With r2SCAN + Boltzmann transport with a constant mean free path, we obtain for cubic Rh₂Y (Fd-3m) (relaxed using the r2SCAN functional) (remark: not checked against measurements) a transverse ordinary magnetoresistance Δρ/ρ0 (three-axis mean, B × mean free path = 100 T·nm) of 2.6 %, a transverse ordinary magnetoresistance Δρ/ρ0 (three-axis mean, B × mean free path = 1000 T·nm) of 64 %, a longitudinal orbital MR ratio [ρ(B) − ρ(0)]/ρ(0) at Bℓ = 100 T nm, three-axis mean of 0.75 % and a longitudinal orbital MR ratio [ρ(B) − ρ(0)]/ρ(0) at Bℓ = 1000 T nm, three-axis mean of 13 %.
Calculations on a surface O atom (bonded to H and Ge, and to Mo of the adsorbate; level with the adsorbate-free surface's top heavy atom) beside the adsorbed product of the step O-H* + MoO2Cl2 → O-MoO2Cl* + HCl on OH/H-terminated Ge(100)-(2×1) (one of each per dimer, all OH on the same side of the dimer row) (adsorbed at a surface density of 0.78 × 10¹⁴ per cm²) with r2SCAN on r2SCAN+rVV10 geometries (remark: the product may have lower forms) yield a ground-state q_Bader(O) of -1.25 e and a Bader charge of O with the core hole (hole charge included) of -0.88 e.
With r2SCAN+rVV10, we obtain for perovskite CaTiO3 with 4 Zr for Ti in 8 formula units (one quasi-random cell, stress-free, space group P1) (remark: not checked against measurements) a calculated VBM–CBM gap of 3.4 eV.
Calculations on the breaking of the Si-N bond in a cluster model of SiCN, Si(OH)₃-NHSi(CH₃)₃, on reaction with OH⁻ in the aqueous phase (3 additional explicit H₂O, etchant at 1 mol L⁻¹, associative reaction path) with r2SCAN-D4/SMD//B3LYP-D4 (remark: this method missed its lab check; ωB97M-V's Si-N barriers are far below those from measured etch rates) yield an overall free-energy barrier ΔG‡ (25 °C, largest climb from the reactants or any earlier minimum) of 53.0 kJ/mol and a log10 of the per-bond transition state theory rate in s⁻¹ at 25 °C in 1 M etchant of 3.5.
Calculations on polar Pca2₁ Hf₀.₅Zr₀.₅O₂ containing Y on 18.8% of cation sites together with compensating O-site vacancies on 4.69% of O sites (no applied stress, random alloy modelled by one Hf₁₃Zr₁₃Y₆O₆₁ SQS, single-domain, axis convention: 1 the longest axis, 3 parallel to P on the fluorite-referenced branch) with DFT-LDA (remark: not checked against measurements; the polar phase is strongly distorted; a more distorted form of the stress-free polar phase is lower) yield an elastic modulus C44 of 68 GPa, an elastic modulus C55 of 65 GPa and an elastic modulus C66 of 87 GPa.
With harmonic transition-state theory on optB88-vdW//rev-vdW-DF2, we obtain for the reaction Ru(chd)(CO)2* → Ru(chd)(CO)* + CO* on Ru(10-15) (chd: 1,3-cyclohexadiene) (remark: the same calculation in rev-vdW-DF2 missed its lab check on barriers) a log10 of the forward rate coefficient in s⁻¹ at 200 °C of 12.5, a log10 of the forward rate coefficient in s⁻¹ at 300 °C of 12.6, a log10 of the forward rate coefficient in s⁻¹ at 400 °C of 12.7 and a log10 of the reverse rate constant in s⁻¹ at 300 °C, per site at unit coverages of 12.6.
With ωB97X-D3(BJ), we obtain for gaseous TeMe(NHMe) (name: methyl(methylamido)tellurium) a zero-point energy of 2.487 eV.
Calculations on N on C's site next to interstitial H in C (Fd-3m) (charge 0, atom: N with 1 H at 1.30 Å and 3 C at 1.45 Å, part of the defect) with HSE06 ΔSCF on r2SCAN geometries (remark: such values missed their lab check) yield a N 1s core-level binding energy shift relative to substitutional N on the C site in charge state +1 of -3.93 eV.
With r2SCAN+rVV10, we obtain for antipolar Pbca-ZrO₂ with 6.25% of the host cations replaced by cerium (stress-free, Zr₃₀Ce₂O₆₄ SQS supercell, one configuration) (remark: not checked against measurements) a calculated VBM–CBM gap (counting any defect levels) of 2.5 eV.
With rev-vdW-DF2//r2SCAN+rVV10, we obtain for W(NtBu)2(NMe2)2 adsorbed on β-Si3N4(0001) with 6.0 NH2 and 6.0 NH per nm² (undissociated, 0.67 molecules/nm²) (remark: not checked against measurements) an adsorption energy E_ads (negative = exothermic) of -0.68 eV.
With r²SCAN, we obtain for the coherent twin boundary on (111) in AlP (F-43m) (a rotation twin) (remark: not checked against measurements) a fault energy per unit area of 9.3 mJ/m² and an unrelaxed fault energy of 9.7 mJ/m².
Calculations on the reaction AlH3(N(CH3)3)* → AlH2(N(CH3)3)* + H* on Mo(110) precovered with 5.3 Br per nm² (slab cell with a surface area of 1.12 nm²) with r2SCAN+rVV10//rev-vdW-DF2 (remark: the same calculation in rev-vdW-DF2 missed its lab check on clean surfaces' barriers; the layer rearranges into a higher form than its reference, and a lower one may exist) yield an apparent activation barrier, referenced to the gas-phase reactant of -3.07 eV and a coverage-induced shift of the transition-state energy from its clean-surface value, both relative to the gas phase of 0.81 eV.